We ran RPBE on a 3-atom Bi cluster on the bare (001) surface of tetragonal, β-Mo₂N-type W₂N (unreacted adsorbed state) (remark: the same calculation in r2SCAN+rVV10 missed its lab check; the surface is metastable, as it has a lower form) and found that its energy of the heaped or upright form less the flat-lying form is 2.94 eV.
We ran r2SCAN meta-GGA on the recoil ejection of Cl from the surface of clean Si(100)-p(2×2) buckled-dimer surface after addition of 1.7 Cl atoms per nm² (outermost Cl atom with 1 Cl-Si bond to the surface, recoil along the outward surface normal, 1.18 nm² cell, 0 K) and found that its length of the Cl-Si bond anchoring it to the surface prior to recoil is 2.07 angstrom and its Bader effective charge of the struck chlorine atom before momentum transfer is -0.75 e.